alpha-cristobalite SiO$_{2}$ (101) surface carrying 4.9 × 10¹⁴ single silanols/cm², band of the O-H stretch of weakly hydrogen-bonded OH bonded to Si (4 modes per cell) at the reacting site before the step O-MoOCl3* + H2O → O-MoOCl2(OH)* + HCl (earlier: MoOCl4 binds at O-H and loses Cl as HCl), 1.6 nm² supercell by PBEsol (remark: such values missed their lab check in r2SCAN+rVV10) => harmonic wavenumber (intensity-weighted mean) 3593 cm-1